Simulation summary

compound	method	remark	E<sub>T</sub> − E<sub>S</sub> [kJ mol⁻¹]
gaseous RhO(CH2CHCH2)(CO)2	PW6B95-D3(BJ)//ωB97X-D3(BJ)	a species has a lower, rearranged form	32.6